First-principles data

compound; symmetry; system; method; result
ordered CdSe0.5S0.5; Pmc2_1; -; HLE17; "hole effective mass (harmonic mean over directions) 0.502 m0; median ħω of optical transitions 5.865 eV"
CoYGeSi; Cmcm; -; PET-OMat-S (machine-learned potential); cell volume per atom 17.0 Å³ per atom
Al2ZnB6; P6_3/mmc; -; SevenNet-0 (machine-learned potential); heat of formation 0.10 eV per atom
Al5AgW2Nb; C2; (100)-plane biaxial strain: -1%; MACE-MPA-0 (machine-learned potential); cell volume per atom 15.8 Å³ per atom